Calculated properties

At the DFT-PBEsol level, the band of the Si-O stretch of OH bonded to Si (mixed with the motion of the slab's own bonds; the higher in wavenumber of 2 such; 2 modes per cell) at the reacting site after the step O-SiMe3* + HfCl4 → O-HfCl3* + SiMe3Cl (earlier: SiMe3(NMe2) binds at O-H and loses NMe2 as HNMe2) on α-cristobalite SiO2(101) surface with 4.9 single silanol groups per nm² (1.6 nm² supercell) (remark: not checked against measurements; the product may have lower forms) shows an out-of-plane IR intensity per cell of 4.6 km/mol.